{"formula": "Ti-Mo-Au compound Ti₂MoAu", "sg": "Fm-3m", "case": "(110) slab, 8.9 Å film", "xc": "r2SCAN+SOC", "DOS near EF (about ±0.2 eV) [states/eV per atom]": 0.837}
{"formula": "Ta-W-Mo compound Ta₃WMo₂", "sg": "P4/mmm", "xc": "r2SCAN+rVV10", "DOS near EF (about ±0.2 eV) [states/eV per atom]": 0.696}